Calculated properties

| compound | symmetry | system | functional | remark | binding energy Eb between the vacancy and the Ar interstitial (zero-point vibrations omitted, positive if binding is favourable) [eV] | E_bind(Ar_i–vacancy) incl. ZPE (attraction positive) [eV] |
|---|---|---|---|---|---|---|
| Ru | P6_3/mmc, hexagonal | Ar bound to a monovacancy, Ar coordinated by 12 Ru | DFT (r2SCAN) | not checked against measurements; the small cell strains the interstitial, raising its energy | 8.01 | 8.06 |
| TiAl | P4/mmm, tetragonal | argon trapped by the titanium vacancy, Ar coordination: 4 Ti + 8 Al | DFT (r2SCAN) | not checked against measurements; run without spin, though r2SCAN would give the crystal moments | 4.20 | 4.23 |